Computed values

| Compound | Space group | Case | Theory | Result | lab value |
|---|---|---|---|---|---|
| GaAlIn2SbAs3 | Pmm2 | - | HSE06 | computed smallest direct gap 0.827 eV; shear modulus (Hill average) 34.04 GPa; Young's modulus (Hill average) 85.98 GPa; Poisson's ratio (Hill average) 0.263; Vickers hardness (empirical estimate) 5.140 GPa; longitudinal speed of sound in a polycrystal 4.527 km/s | - |
| BaCaZnSb2 | Cmc21 | - | Hartree-Fock | computed smallest direct gap 5.511 eV | - |
| CsBaSb | P4/nmm | - | r2SCAN | computed smallest direct gap 1.349 eV | - |
| IGZO (InGaZnO4) | R3m | -3% uniaxial strain along [11-20] | LC-ωPBE | computed smallest direct gap 8.421 eV; energy relative to the unstrained cell 6.395 meV/atom; uniaxial stress, positive in tension -6.016 GPa | unstrained InGaZnO4 (R-3m): band gap 3.5 eV (single crystal) |